Q: What does DFT (r2SCAN) give for an oxygen–zinc defect pair (O_P–Zn_Ga) in zincblende GaP (0 charge state, C_3v configuration)?
A: The mean bond length d_O–Ga from the defect O to its 3 nearest Ga atoms (64-atom host supercell, 1×1×1 k-mesh) is 2.020 Å and the net μ_spin is 0 μB.

Q: What does PBEsol at r2SCAN's lattice give for a native oxygen interstitial in β-Ga2O3 (space group C2/m, monoclinic) (defect charge -2, Cs point symmetry)?
A: The mean bond length d_O–Ga from the defect O to its 3 nearest Ga atoms (80-atom host supercell, 1×1×1 k-mesh) is 2.035 Å.